| Formula | Case | Theory | Remark | Result |
|---|---|---|---|---|
| Ge(100)-(2×1) with H-Ge-Ge-H surface dimers (one H per dimer atom) | reaction PH3 → PH2* + H*, supercell area of 1.28 nm² | ωB97M-V//r2SCAN+rVV10 | r2SCAN+rVV10 missed its lab check on barriers | energy barrier with respect to the adsorbed state 1.67 eV; ΔETS (vs. separated reactants) 1.36 eV |
| α-cristobalite SiO2(101) with 4.9 OCH3 per nm² | reaction SiMe3(NMe2) → SiMe3* + NMe2* (opening one of the surface's Si-O bonds; SiMe3(NMe2) = (dimethylamino)trimethylsilane), 1.63 nm² cell | rev-vdW-DF2//r2SCAN+rVV10 | r2SCAN+rVV10 missed its lab check on barriers; a lower path may exist; a lower, reacted state exists | energy barrier with respect to the adsorbed state 3.25 eV |
| bare TiN(100) surface | reaction MoO2Cl2 → MoO2Cl* + Cl* at a full inhibitor layer of 1,2,4-triazole (bound by triazole → C2H2N3* + ½ H2; 5.6 per nm²), supercell area of 1.78 nm² | rev-vdW-DF2//r2SCAN+rVV10 | not checked against measurements; its electronic state is in doubt | energy barrier with respect to the adsorbed state 1.93 eV |
| NH2/NH-terminated β-Si3N4(0001) (6.0 NH2/nm², 6.0 NH/nm²) | etch step (*N)2(*NH)SiF + HF(g) + H2O(g) → (*N)2SiF2···*NH2 + H2O(g) (HF adding across the Si-N back bond (to *NH), with H2O as the proton's relay; biaxially strained by +4%), in-plane cell area of 1.62 nm² | HSE06-D3(BJ)//r2SCAN+rVV10 with a CCSD(T) cluster correction | r2SCAN+rVV10 missed its lab check on barriers; the saddle covers only part of the step | reaction barrier measured from the adsorbed initial state 1.39 eV; transition state energy ETS referenced to the free reactants 0.31 eV; E(TS) − E(adsorbed products) 0.73 eV; effective barrier (largest energy rise from an earlier to a later state along the pathway, including desorption) 1.39 eV |
| clean Si(001)-(2×1) with one C substituted at the closest like top-layer site that is not bonded to the reaction site | reaction SiH3CH3(g) → SiH2CH3* + H* (dissociative adsorption) at the two atoms of one dimer (bare Si and bare Si), surface supercell of 2.36 nm² | r2SCAN+rVV10 | this method missed its lab check on barriers | activation energy with respect to the adsorbed reactant 0.23 eV; relative energy of the transition state (zero = separated reactants) -0.34 eV; barrier for the reverse reaction 2.02 eV |
| Si40O40N18C10H14 model of amorphous SiOCN with 11 at.% hydrogen | reaction Si-C + NH3 → Si-NH2 + H-C of one molecule with one Si-C bond, at a typical Si–C linkage of 1.84 Å, target Si bonded to 1 O and 3 C, leaving C to 2 H and 2 Si, with Si–C–X angles of 105°, 109° and 114° | r2SCAN on r2SCAN+rVV10 geometries | barely checked against measurements; the glass is a bond-switching model; other bonds change too; probably about 0.2 eV too low, to judge by coupled cluster on molecules; includes the molecule's move from another atom, where it may react more easily | ΔE‡ relative to the molecule's lowest minimum beside the bond 3.21 eV |
| GaN(10-10) facet whose top Ga atoms each carry one OH and whose top N atoms each carry one H | etch step *Ga + *NH + HCl(g) + H2O(g) → *Ga-Cl + *NH-H + H2O(g) (HCl splitting its H-Cl bond over Ga and NH, with H2O as the proton's relay), in-plane cell area of 0.99 nm² | HSE06-D3(BJ)//r2SCAN+rVV10 | not checked against measurements | reaction barrier measured from the adsorbed initial state 1.74 eV; transition state energy ETS referenced to the free reactants 0.72 eV; E(TS) − E(adsorbed products) 0.30 eV; effective barrier (largest energy rise from an earlier to a later state along the pathway, including desorption) 1.89 eV |
| amorphous WO3 with 4.1 OH per nm² (a model of tungsten's native oxide) | reaction pyridine → C5H4N* + H* (by C-H scission), 1.46 nm² cell | ωB97M-V//r2SCAN+rVV10 | r2SCAN+rVV10 missed its lab check on barriers; a lower path may exist; one patch of a glass that a learned potential made | energy barrier with respect to the adsorbed state 2.94 eV; ΔETS (vs. separated reactants) 1.77 eV |
| amorphous MoO3 with 4.1 OH/nm² (model of the native oxide on Mo) | reaction Hf(OtBu)4 → Hf(OtBu)3* + OtBu* (Hf(OtBu)4 = tetrakis(tert-butoxo)hafnium), supercell area of 1.46 nm² | rev-vdW-DF2//r2SCAN+rVV10 | r2SCAN+rVV10 missed its lab check on barriers; from a constrained structure, not a true saddle; one patch of a glass that a learned potential made | energy barrier with respect to the adsorbed state 0.12 eV; ΔETS (vs. separated reactants) -0.94 eV |
| Si(001) surface with a 2×1 surface unit cell and H termination | reaction H* + H* → H2(g) (recombinative desorption) with one atom from each of two neighbouring top atoms that aren't dimerised (SiH-H and SiH-H), surface supercell of 2.36 nm² | r2SCAN+rVV10 | this method missed its lab check on barriers; a lower path may exist | activation energy Ea 2.71 eV; reverse activation barrier measured from the adsorbed final state 2.54 eV |
| Mo(110) surface, no adsorbates or surface termination groups | reaction H2O → OH* + H* (dissociative adsorption), surface supercell of 1.12 nm² | rev-vdW-DF2//r2SCAN+rVV10 | r2SCAN+rVV10 missed its lab check on barriers | activation energy with respect to the adsorbed reactant 0.37 eV; relative energy of the transition state (zero = separated reactants) -0.31 eV; barrier for the reverse reaction 1.78 eV |
| OH-terminated amorphous HfO2 (6.7 OH nm⁻²) | reaction O-H* + Hf(MeCp)2Me2 → O-Hf(MeCp)Me2* + MeCpH (Hf(MeCp)2Me2 = dimethylbis(methylcyclopentadienyl)hafnium), supercell area of 1.19 nm² | optB88-vdW//r2SCAN+rVV10 | r2SCAN+rVV10 missed its lab check on barriers; a lower path may exist; crowded by its periodic images; one patch of a glass that a learned potential made | energy barrier with respect to the adsorbed state 1.32 eV; ΔETS (vs. separated reactants) -0.21 eV |
| HfF4(100) with one added HfF4 unit | ligand transfer F* + Si(CH3)4 → CH3* + SiF(CH3)3, which hands CH3 to the added Hf atom (originally bonded to 6 F), 1.52 nm² cell | ωB97M-V//r2SCAN+rVV10 | r2SCAN+rVV10 missed its lab check on barriers | reaction barrier with respect to the adsorbed reactant 1.43 eV; apparent activation barrier relative to the separated reactants 1.00 eV; reverse reaction barrier with the products still adsorbed 1.32 eV; overall activation energy with desorption included, taken as the largest climb from any state to a later one 1.43 eV |
| hydroxylated (-111) surface of monoclinic ZrO2, with 4.5 bridging OH groups per nm² | reaction O-H* + Hf(MeCp)2Me2 → O-Hf(MeCp)Me2* + MeCpH (Hf(MeCp)2Me2 = dimethylbis(methylcyclopentadienyl)hafnium), supercell area of 1.33 nm² | HSE06-D3(BJ)//r2SCAN+rVV10 | r2SCAN+rVV10 missed its lab check on barriers; a lower path may exist | energy barrier with respect to the adsorbed state 1.08 eV; ΔETS (vs. separated reactants) -0.28 eV |
| a-SiOC (9 at.% C, H-free, Si42C10O64 supercell) | reaction Si-C + H2 → Si-H + H-C of one molecule with one Si-C bond, at the bond site of the lowest-energy saddle point identified | r2SCAN+rVV10 | barely checked against measurements; the glass is a bond-switching model; probably about 0.2 eV too low, to judge by coupled cluster on molecules | ΔE‡ relative to the molecule's lowest minimum beside the bond 1.56 eV |
| bare cubic TaN(100), distorted | reaction MoO2Cl2 → MoO2Cl* + Cl*, supercell area of 1.54 nm² | r2SCAN+rVV10 | this method missed its lab check on barriers; a higher saddle may lie on the way; a structure isn't fully relaxed; the ideal slab's distortion is peculiar to this cell; the saddle may be that of another motion | energy barrier with respect to the adsorbed state 0.83 eV; ΔETS (vs. separated reactants) -5.92 eV |
| hydroxylated rutile SnO2 (110) surface with terminal and bridging OH densities of 4.7 and 4.7 nm⁻² respectively | reaction O-H* + O-GaMe2* → (O)2GaMe* + CH4 (later ligand exchange; following O-H* + GaMe3 → O-GaMe2* + CH4; the grafted Ga is bonded to one O and one OH of the surface), surface supercell of 1.29 nm² | HSE06-D3(BJ)//r2SCAN+rVV10 | r2SCAN+rVV10 missed its lab check on barriers; other bonds change too; sensitive to the slab's thickness | activation energy Ea 1.36 eV; reverse activation barrier measured from the adsorbed final state 0.64 eV |
| H-passivated AlN(0001) | reaction GeH4(g) + H* → GeH3* + H2(g) (exchange with a surface group; the molecule's H atom bonds to the surface group's H atom, and the rest of the molecule stays on the surface) at a surface Al atom, θ(H) = 3/4, in-plane cell area 1.00 nm² | RPBE//r2SCAN+rVV10 | not checked against measurements | activation energy with respect to the adsorbed reactant 1.02 eV; relative energy of the transition state (zero = separated reactants) 0.65 eV; reverse activation barrier measured from the adsorbed final state 1.14 eV |
| strained Si0.75Ge0.25(001)-(2×1):H, lattice-matched in plane to Si (strain −1.0%) | reaction GeH4(g) + H* → GeH3* + H2(g) (exchange with a surface group; the molecule's Ge atom gives one of its own H atoms to the leaving group, and takes the surface's) at a surface Si atom, surface supercell of 2.36 nm² | rev-vdW-DF2//r2SCAN+rVV10 | not checked against measurements; a higher saddle may lie on the way; one random arrangement of the alloy; other bonds change too | activation energy with respect to the adsorbed reactant 1.94 eV; relative energy of the transition state (zero = separated reactants) 1.75 eV; reverse activation barrier measured from the adsorbed final state 2.14 eV; overall reaction barrier, maximum energy rise from any state to a subsequent state, including product desorption 1.94 eV |
| bare W(110) | reaction triazole → C2H2N3* + H* (by N-H scission; triazole = 1,2,4-triazole), 1.13 nm² cell | r2SCAN+rVV10 | this method missed its lab check on barriers | energy barrier with respect to the adsorbed state 1.23 eV; ΔETS (vs. separated reactants) -1.34 eV |
| OH-terminated amorphous Al2O3 (7.2 OH nm⁻²) | reaction C2H5O* + H2 → C2H6O + H* at a full inhibitor layer of iodoethane (bound by EtI + H* → C2H5* + HI; 4.5 per nm²), supercell area of 1.11 nm² | rev-vdW-DF2//r2SCAN+rVV10 | r2SCAN+rVV10 missed its lab check on layers' densities and losses; a lower path may exist; one patch of a glass that a learned potential made; the slab has a lower form | energy barrier with respect to the adsorbed state 1.68 eV; ΔETS (vs. separated reactants) 1.56 eV |
| otherwise clean Si(001)-(2×1) with one P substituent in the nearest equivalent top site unbonded to the site | reaction SiH2* → SiH* + H* (decomposition of an adsorbed fragment; the group's H moves to a surface Si atom that is two bonds from its site) bridging the two atoms of one dimer (Si and Si), surface supercell of 2.36 nm² | rev-vdW-DF2//r2SCAN+rVV10 | r2SCAN+rVV10 missed its lab check on barriers | activation energy Ea 0.70 eV; barrier for the reverse reaction 0.86 eV |
| a-SiCN:H with 39 at.% H (modeled as Si36N22C28H54) | reaction Si-N + H2S → Si-SH + H-N of one molecule with one Si-N bond, at the bond site of the lowest-energy saddle point identified | rev-vdW-DF2 on r2SCAN+rVV10 geometries | barely checked against measurements; the glass is a bond-switching model; probably about 0.2 eV too low, to judge by coupled cluster on molecules; not counting bonds whose product is barely a minimum; the attacked bond doesn't fully break; a higher saddle may lie on the way | ΔE‡ relative to the molecule's lowest minimum beside the bond 0.54 eV |
| Si0.5Ge0.5(100)-(2×1), with one H on each dimer atom | etch step (*Ge)Ge(OH)3 + H2O(g) + H2O(g) → *GeH + Ge(OH)4(g) + H2O(g) (H2O breaking the last Ge-Ge back bond, with a second H2O as the proton's relay; once the site has reacted with 2 H2O), 1.22 nm² cell | r2SCAN+rVV10 | this method missed its lab check on barriers; a higher saddle may lie on the way; a lower path may exist; one random arrangement of the alloy | reaction barrier with respect to the adsorbed reactant 1.70 eV; apparent activation barrier relative to the separated reactants 0.69 eV; reverse reaction barrier with the products still adsorbed 1.38 eV |